DFT results

| compound | space group | case | functional | remark | result |
|---|---|---|---|---|---|
| Li3HF2 | Immm, no. 71 | - | EV93 | - | average high-frequency dielectric constant 2.331; directionally averaged long-wavelength refractive index 1.527 |
| SnGe | P3m1, no. 156 | - | HSE12s | - | density of states within about 0.2 eV of the Fermi energy 0.072 states/eV per atom |
| Ti2CuPd5 | I4/mmm, no. 139 | biaxially strained by -1.2% in the (001) plane | DFT (LDA) | - | density of states within about 0.2 eV of the Fermi energy 1.227 states/eV per atom; spin polarisation near the Fermi level 32.66 %; largest atomic spin magnetic moment 0.292 μ_B |
| LiSeO3F | C2/m | - | MS-B86bl | doubtful | harmonic average of the effective mass of holes over crystal directions 7.009 m_0 |
| TlHGeF6 | P1, no. 1 | - | DFT-PBEsol | doubtful | harmonic average of the effective mass of holes over crystal directions 2.166 m_0 |
| Ca3MgPBiI2 | Pm, no. 6 | - | PET-MAD-S 1.6+D3(BJ) (machine-learned potential) | - | arithmetic mean of the Voigt and Reuss shear moduli 18.95 GPa; VRH Young's modulus 47.13 GPa; Voigt-Reuss-Hill Poisson ratio ν_VRH 0.243; longitudinal acoustic velocity (polycrystalline average) 3.621 km s⁻¹; speed of sound (shear waves, polycrystal) 2.109 km s⁻¹; Debye temperature (elastic) 221.5 K |
| Sr2GeN2F2 | P-3m1 | - | DFT-PBEsol | - | total (electronic + ionic) dielectric constant 8 |
| Cu2ZnPbSe4 | I-4, no. 82 | at p = 6 GPa | optB88-vdW | - | density of states within about 0.2 eV of the Fermi energy 0.222 states/eV per atom |
| Sn2PbSiO8 | C2/m, no. 12 | lattice fixed to that of Sn2GeSiO8 | HSE12s | - | calculated Eg (direct) 3.510 eV |
| PtAgCu2 | P4mm | - | WC | - | density of states within about 0.2 eV of the Fermi energy 0.346 states/eV per atom; mean Fermi speed 8.034 10⁵ m/s |
| YAuIn | P-62m, no. 189 | - | OFR2 | - | density of states within about 0.2 eV of the Fermi energy 0.349 states/eV per atom |
| WAuNi2 | I-4m2, no. 119 | - | MACE-MPA-0 (machine-learned potential) | - | arithmetic mean of the Voigt and Reuss shear moduli 73.47 GPa; VRH Young's modulus 199.8 GPa; elastic stiffness constant C11 267.8 GPa; elastic stiffness constant C12 214.4 GPa; elastic stiffness constant C13 203.9 GPa; elastic stiffness constant C33 375.4 GPa |
| LaNi4Al | Cmmm, no. 65 | - | DFT (r2SCAN) | - | room-temperature resistivity 19 micro-ohm cm |
| Sr2CuInO3S | P4/nmm | - | LDA+U | - | V/N 16 Å3/atom |
| KIrS2 | R-3m | - | MACE-MPA-0 (machine-learned potential) | - | V/N 24 Å3/atom |
| ZrBiSe | Immm, no. 71 | lattice fixed to that of ZrSbSe | MS-PBEl | - | density of states within about 0.2 eV of the Fermi energy 0.198 states/eV per atom |
| Mg5CdPt4Au2 | I4/mmm, no. 139 | at p = 15 GPa | DFT (r2SCAN) | - | V/N 15 Å3/atom |
| In2Al3P5 | I-4m2, no. 119 | at p = 2 GPa | vdW-DF3-opt2 | - | V/N 22 Å3/atom |
| La3LuCo4Si4 | I4mm, no. 107 | - | DFT (r2SCAN) | - | density of states within about 0.4 eV of the Fermi energy 0.486 states/eV per atom; highest zone-center phonon frequency of the computed cell 398.3 cm^-1 |
| LiAgGa2S4 | I-42m, no. 121 | - | vdW-DF2 | - | elastic stiffness constant C44 23.33 GPa; highest zone-center phonon frequency of the computed cell 361.7 cm^-1; Voigt-Reuss-Hill Poisson ratio ν_VRH 0.307; longitudinal acoustic velocity (polycrystalline average) 4.598 km s⁻¹; speed of sound (shear waves, polycrystal) 2.428 km s⁻¹; Debye temperature (elastic) 286.1 K |
| Ca6SeTe3S2 | C2, no. 5 | - | DFT-PBEsol | - | unit-cell edge length a 7.376 angstrom; unit-cell edge length b 12.78 angstrom; length of lattice vector c 7.369 angstrom; volumetric mass density 3.902 g/cm^3; mean nearest-neighbour distance 2.910 angstrom; interaxial angle β in the conventional cell 110.1 degrees |
| YCuAl | C2/m, no. 12 | - | DFT-PBEsol | - | room-temperature resistivity 35 micro-ohm cm |
| MgGeBi2 | I-42d, no. 122 | - | N12 | - | ΔHf 0.2 eV/atom |
| Na2MgSiSe4 | I-42m, no. 121 | - | LDA+SOC | - | V/N 22 Å3/atom |